DFT results

According to r2SCAN+rVV10, (cyclopentadienyl)trimethoxohafnium adsorbed on a full inhibitor layer of acetic acid (bound by AcOH + OH* → C2H3O2* + H2O; 6.7 per nm²), less one molecule per cell, on amorphous HfO2 with 6.7 OH/nm² (lateral cell area: 1.19 nm²) (remark: one patch of a glass that a learned potential made) has a nearest-neighbor distance from the molecule's Hf to inhibitor H of 3.13 Å, a Δz of the precursor's Hf from the undisturbed layer's top heavy atom, positive above it of 1.1 Å and a net charge of the adsorbed molecule by Bader charge analysis of 0.01 e.
According to r2SCAN+rVV10, H2 adsorbed on a full inhibitor layer of 1,2,4-triazole (bound by triazole → C2H2N3* + ½ H2; 5.6 per nm²) on TiN (100), bare (lateral cell area: 1.78 nm²) has a shortest distance from the molecule's H to the surface's N of 2.80 Å and a net charge of the adsorbed molecule by Bader charge analysis of 0.00 e.